{"formula": "the aqueous equilibrium C7H6NO4⁺ ⇌ C7H5NO4 + H⁺", "case": "ligand, in any protonation state: dipicolinate", "xc": "ωB97M-V/SMD//B3LYP-D4 with 12 explicit outer waters plus a DLPNO-CCSD(T) correction found without them", "remark": "the method's mean absolute error on like measurements is 1.0 log units", "pKa value at 25 °C": -0.2}
{"formula": "solid Zr2(NMe2)8", "case": "molecular crystal, space group C2/c, 2 formula units per primitive cell, hypothetical packing copied from the Hf analogue", "xc": "rev-vdW-DF2", "D_calc [g/cm3]": 1.419, "lattice constant along the unique axis [angstrom]": 8.459, "lowest zone-centre optical phonon wavenumber [cm⁻¹]": 22}
{"formula": "zircon-type hafnium silicate", "case": "P_Si, net spin 0 μB at charge -1 and 1 μB at charge -2", "xc": "HSE06", "remark": "it has rearranged away from the named sites; one charge is never the lowest (negative U); the carrier changes its orbital on the way; from an extrapolated curve; such barriers missed their lab check, and real ones can be far lower", "height of the crossing point above the initial-state minimum in the configuration coordinate diagram, electron capture at q = -1 [eV]": 0.64, "electron capture barrier from Marcus theory (initial charge state -1) [eV]": 0.58, "Marcus barrier for hole capture in charge state -2 [eV]": 2.32}
{"formula": "amorphous In-Ga-Zn-O (In:Ga:Zn = 1:3:6)", "case": "Ga atom (bonded to 4 O at 1.83 to 1.86 Å), defect-free, quenched sample 4", "xc": "r2SCAN", "remark": "such values missed their lab check; a learned potential made the glass", "quadrupole interaction constant C_Q of the ⁷¹Ga nucleus [MHz]": 18.0, "asymmetry parameter of the nuclear quadrupole interaction": 0.43}
{"formula": "bare TiN(100)", "case": "tricarbonyl(trimethylenemethane)ruthenium adsorbed on a full inhibitor layer of aniline (bound by aniline → C6H6N* + ½ H2; 4.5 per nm²), less one molecule per cell,, 1.78 nm² cell", "xc": "transition-state theory on optB88-vdW//r2SCAN+rVV10", "remark": "not checked against measurements; with estimated vibrations", "log10 k_des (k_des in s⁻¹) for desorption of the intact molecule at 150 °C": 12.4}
{"formula": "wurtzite zinc oxide", "case": "As_O, charge -1, no free-carrier scattering, 1e20 defects/cm³", "xc": "r2SCAN + T-matrix and Boltzmann transport", "remark": "this method missed its lab check on dopants that give free carriers; the defect's scattering is probably a little low; the longest shear waves are probably too slow", "average rate of phonon scattering by defects at 0.5 THz from bond-stiffness changes alone [ns⁻¹]": 0.054, "average rate of phonon scattering by defects at 1 THz from bond-stiffness changes alone [ns⁻¹]": 0.94}
{"formula": "bare Cu(111) slab", "case": "reaction RuO4 → RuO3* + O* at a full inhibitor layer of butanoic acid (bound by nPrCOOH → C4H7O2* + ½ H2; 6.1 per nm²), less one molecule per cell,, 1.48 nm² cell, gas at 10 Pa", "xc": "transition-state theory on r2SCAN+rVV10", "remark": "not checked against measurements; from a constrained structure, not a true saddle; the inhibitors move aside, over an unknown barrier; the rate leaves out the wait in a deeper state, so may be far too fast; the top may be a constrained point on the way into the layer; with estimated vibrations", "base-10 logarithm of the reverse rate coefficient in s⁻¹ at 250 °C": -8.8, "decadic logarithm of the reaction probability per incident molecule at 250 °C": 0.0}
{"formula": "Al_In + H near the interface of amorphous HfO₂ on amorphous In₃GaZn₂O₈", "case": "6.9 Å into the amorphous In3GaZn2O8 from interface 1", "xc": "r2SCAN", "remark": "one site in one model; includes a wider rearrangement of the stack; not checked against measurements", "reaction energy of passivation with H₂ as the atomic reservoir, EF at midgap of amorphous In₃GaZn₂O₈ (negative if exothermic) [eV]": -1.77}